First-principles data

Q: What does binary-encounter-Bethe (BEB) theory on G0W0 levels//ωB97X-D3(BJ) give for gaseous InMe(Me-amd) (name: (N,N'-dimethylacetamidinato)(methyl)indium) (remark: not checked against measurements)?
A: The total electron impact ionisation cross-section at 50 eV is 23.0 Å², the total electron impact ionisation cross-section at 70 eV is 24.2 Å², the total electron impact ionisation cross-section at 100 eV is 23.6 Å², the total electron impact ionisation cross-section at 200 eV is 18.8 Å², the total electron impact ionisation cross-section at 500 eV is 11.2 Å² and the total electron impact ionisation cross-section at 1000 eV is 6.82 Å².

Q: What does binary-encounter-Bethe (BEB) theory on G0W0 levels//ωB97X-D3(BJ) give for gaseous SiMe2(NEt2) (name: (diethylamido)dimethylsilicon) (remark: not checked against measurements)?
A: The total electron impact ionisation cross-section at 50 eV is 23.7 Å², the total electron impact ionisation cross-section at 70 eV is 24.7 Å², the total electron impact ionisation cross-section at 100 eV is 23.8 Å², the total electron impact ionisation cross-section at 200 eV is 18.5 Å², the total electron impact ionisation cross-section at 500 eV is 10.6 Å² and the total electron impact ionisation cross-section at 1000 eV is 6.40 Å².

Q: What does binary-encounter-Bethe (BEB) theory on G0W0 levels//ωB97X-D3(BJ) give for gaseous SiMe2(NH2) (name: amidodimethylsilicon) (remark: not checked against measurements)?
A: The total electron impact ionisation cross-section at 50 eV is 12.7 Å², the total electron impact ionisation cross-section at 70 eV is 13.1 Å², the total electron impact ionisation cross-section at 100 eV is 12.5 Å², the total electron impact ionisation cross-section at 200 eV is 9.64 Å², the total electron impact ionisation cross-section at 500 eV is 5.53 Å² and the total electron impact ionisation cross-section at 1000 eV is 3.32 Å².

Task: estimate the binary-encounter-Bethe (BEB) theory on G0W0 levels//ωB97X-D3(BJ) result for gaseous AlH2(AsH3) (name: (arsine)dihydridoaluminium) (remark: not checked against measurements).
Answer: total electron impact ionisation cross-section at 50 eV 10.4 Å², total electron impact ionisation cross-section at 70 eV 10.1 Å², total electron impact ionisation cross-section at 100 eV 9.10 Å², total electron impact ionisation cross-section at 200 eV 6.48 Å², total electron impact ionisation cross-section at 500 eV 3.50 Å² and total electron impact ionisation cross-section at 1000 eV 2.05 Å²

Task: estimate the binary-encounter-Bethe (BEB) theory on G0W0 levels//ωB97X-D3(BJ) result for gaseous FeH (name: iron monohydride) (remark: not checked against measurements).
Answer: total electron impact ionisation cross-section at 50 eV 4.78 Å², total electron impact ionisation cross-section at 70 eV 5.06 Å², total electron impact ionisation cross-section at 100 eV 5.11 Å², total electron impact ionisation cross-section at 200 eV 4.49 Å², total electron impact ionisation cross-section at 500 eV 2.97 Å² and total electron impact ionisation cross-section at 1000 eV 1.90 Å²

Task: estimate the binary-encounter-Bethe (BEB) theory on G0W0 levels//ωB97X-D3(BJ) result for gaseous MnH (name: manganese monohydride) (remark: not checked against measurements; a ground state's spin is unsure).
Answer: total electron impact ionisation cross-section at 50 eV 4.86 Å², total electron impact ionisation cross-section at 70 eV 4.86 Å², total electron impact ionisation cross-section at 100 eV 4.63 Å², total electron impact ionisation cross-section at 200 eV 3.74 Å², total electron impact ionisation cross-section at 500 eV 2.33 Å² and total electron impact ionisation cross-section at 1000 eV 1.46 Å²

Task: estimate the binary-encounter-Bethe (BEB) theory on G0W0 levels//ωB97X-D3(BJ) result for gaseous AlCl2(NMe3) (name: dichloro(trimethylamine)aluminium) (remark: not checked against measurements).
Answer: total electron impact ionisation cross-section at 50 eV 20.6 Å², total electron impact ionisation cross-section at 70 eV 21.3 Å², total electron impact ionisation cross-section at 100 eV 20.4 Å², total electron impact ionisation cross-section at 200 eV 15.7 Å², total electron impact ionisation cross-section at 500 eV 9.01 Å² and total electron impact ionisation cross-section at 1000 eV 5.41 Å²

Task: estimate the binary-encounter-Bethe (BEB) theory on G0W0 levels//ωB97X-D3(BJ) result for gaseous Fe(acac) (name: (acetylacetonato)iron) (remark: not checked against measurements; a ground state's spin is unsure).
Answer: total electron impact ionisation cross-section at 50 eV 17.9 Å², total electron impact ionisation cross-section at 70 eV 19.2 Å², total electron impact ionisation cross-section at 100 eV 19.1 Å², total electron impact ionisation cross-section at 200 eV 15.9 Å², total electron impact ionisation cross-section at 500 eV 9.80 Å² and total electron impact ionisation cross-section at 1000 eV 6.08 Å²

Task: estimate the binary-encounter-Bethe (BEB) theory on G0W0 levels//ωB97X-D3(BJ) result for gaseous Zn(EtCp)2 (name: bis(ethylcyclopentadienyl)zinc) (remark: not checked against measurements).
Answer: total electron impact ionisation cross-section at 50 eV 36.4 Å², total electron impact ionisation cross-section at 70 eV 38.4 Å², total electron impact ionisation cross-section at 100 eV 37.5 Å², total electron impact ionisation cross-section at 200 eV 30.1 Å², total electron impact ionisation cross-section at 500 eV 18.1 Å² and total electron impact ionisation cross-section at 1000 eV 11.1 Å²

Task: estimate the binary-encounter-Bethe (BEB) theory on G0W0 levels//ωB97X-D3(BJ) result for gaseous Ni(allyl) (name: (allyl)nickel) (remark: not checked against measurements).
Answer: total electron impact ionisation cross-section at 50 eV 12.5 Å², total electron impact ionisation cross-section at 70 eV 13.3 Å², total electron impact ionisation cross-section at 100 eV 13.3 Å², total electron impact ionisation cross-section at 200 eV 11.2 Å², total electron impact ionisation cross-section at 500 eV 7.18 Å² and total electron impact ionisation cross-section at 1000 eV 4.54 Å²

Q: What does binary-encounter-Bethe (BEB) theory on G0W0 levels//ωB97X-D3(BJ) give for gaseous Cr(PF3)2 (name: bis(trifluorophosphine)chromium) (remark: not checked against measurements)?
A: The total electron impact ionisation cross-section at 50 eV is 14.7 Å², the total electron impact ionisation cross-section at 70 eV is 16.7 Å², the total electron impact ionisation cross-section at 100 eV is 17.4 Å², the total electron impact ionisation cross-section at 200 eV is 15.5 Å², the total electron impact ionisation cross-section at 500 eV is 10.1 Å² and the total electron impact ionisation cross-section at 1000 eV is 6.36 Å².

Task: estimate the binary-encounter-Bethe (BEB) theory on G0W0 levels//ωB97X-D3(BJ) result for gaseous Ru(iPrCp)2 (name: bis(isopropylcyclopentadienyl)ruthenium) (remark: not checked against measurements).
Answer: total electron impact ionisation cross-section at 50 eV 48.1 Å², total electron impact ionisation cross-section at 70 eV 50.2 Å², total electron impact ionisation cross-section at 100 eV 48.3 Å², total electron impact ionisation cross-section at 200 eV 37.9 Å², total electron impact ionisation cross-section at 500 eV 22.1 Å² and total electron impact ionisation cross-section at 1000 eV 13.3 Å²

Task: estimate the binary-encounter-Bethe (BEB) theory on G0W0 levels//ωB97X-D3(BJ) result for gaseous AlH(tBu) (name: (tert-butyl)hydridoaluminium) (remark: not checked against measurements).
Answer: total electron impact ionisation cross-section at 50 eV 15.8 Å², total electron impact ionisation cross-section at 70 eV 16.2 Å², total electron impact ionisation cross-section at 100 eV 15.3 Å², total electron impact ionisation cross-section at 200 eV 11.6 Å², total electron impact ionisation cross-section at 500 eV 6.61 Å² and total electron impact ionisation cross-section at 1000 eV 3.95 Å²

Task: estimate the binary-encounter-Bethe (BEB) theory on Hartree-Fock orbitals with an ωB97M-V threshold result for gaseous Cr(CO)4(PH3) (name: tetracarbonyl(phosphine)chromium) (remark: not checked against measurements; its ionization threshold is unsure).
Answer: total electron impact ionisation cross-section at 50 eV 16.1 Å², total electron impact ionisation cross-section at 70 eV 17.9 Å², total electron impact ionisation cross-section at 100 eV 18.2 Å², total electron impact ionisation cross-section at 200 eV 15.5 Å², total electron impact ionisation cross-section at 500 eV 9.67 Å² and total electron impact ionisation cross-section at 1000 eV 6.01 Å²

Task: estimate the binary-encounter-Bethe (BEB) theory on G0W0 levels//ωB97X-D3(BJ) result for gaseous ScCl2 (name: scandium dichloride) (remark: not checked against measurements).
Answer: total electron impact ionisation cross-section at 50 eV 11.0 Å², total electron impact ionisation cross-section at 70 eV 11.3 Å², total electron impact ionisation cross-section at 100 eV 10.8 Å², total electron impact ionisation cross-section at 200 eV 8.31 Å², total electron impact ionisation cross-section at 500 eV 4.78 Å² and total electron impact ionisation cross-section at 1000 eV 2.87 Å²

Task: estimate the binary-encounter-Bethe (BEB) theory on G0W0 levels//ωB97X-D3(BJ) result for gaseous ScCp2(SiH3) (name: bis(cyclopentadienyl)(silyl)scandium) (remark: not checked against measurements).
Answer: total electron impact ionisation cross-section at 50 eV 32.0 Å², total electron impact ionisation cross-section at 70 eV 33.0 Å², total electron impact ionisation cross-section at 100 eV 31.5 Å², total electron impact ionisation cross-section at 200 eV 24.4 Å², total electron impact ionisation cross-section at 500 eV 14.1 Å² and total electron impact ionisation cross-section at 1000 eV 8.48 Å²